First-principles data

formula & system & method & remark & result \\
\hline
freestanding (001)-oriented Hf$_{0.5}$Zr$_{0.5}$O$_2$ thin film 4 cation layers thick, cut from the ferroelectric orthorhombic Pca2_1 phase & polar axis: c, ordering: alternate Hf and Zr planes, adsorbates per 26 Å²: 1 OH⁻ on positive face, 1 H⁺ on negative face & r2SCAN+rVV10 & not checked against measurements & average M–O_2c bond length on the positive polar face 2.00 Å; average Bader charge of 2-fold coordinated O on the positive polar surface -1.29 e; average M–O_4c bond length on the positive polar face 2.21 Å; average Bader charge of 4-fold coordinated O on the positive polar surface -1.36 e; average M–OH distance for OH bridging 2 metal centers on the P+ side 2.24 Å; Bader charge averaged over OH species bonded to 2 cations at the surface with positive bound charge -0.71 e \\
freestanding (111)-oriented ZrO$_2$ thin film 2 cation layers thick, cut from the ferroelectric orthorhombic Pca2_1 phase & polar axis ∥ c, adsorbate-free & r2SCAN+rVV10 & not checked against measurements & average M–O_2c bond length on the positive polar face 2.01 Å; average Bader charge of 2-fold coordinated O on the positive polar surface -1.27 e; average M–O_3c bond length on the positive polar face 2.17 Å; average Bader charge of 3-fold coordinated O on the positive polar surface -1.34 e; average M–O_4c bond length on the positive polar face 2.23 Å; average Bader charge of 4-fold coordinated O on the positive polar surface -1.35 e \\
a free-standing (011) film of 8 cation layers cut from polar orthorhombic (Pca21) HfO2 & polar axis c, in-plane lattice relaxed, with areas as cut, with 1 × (OH⁻ added on the positive face and H⁺ added on the negative face) per 37 Å² cell & r2SCAN+rVV10 & not checked against measurements & average M–O_2c bond length on the positive polar face 1.98 Å; average Bader charge of 2-fold coordinated O on the positive polar surface -1.26 e; average M–O_3c bond length on the positive polar face 2.08 Å; average Bader charge of 3-fold coordinated O on the positive polar surface -1.29 e; mean bond distance of OH with 1 neighboring cation at the surface with positive polarization charge 1.93 Å; mean atoms-in-molecules (AIM) charge of OH linked to 1 cation on the positively poled face -0.63 e \\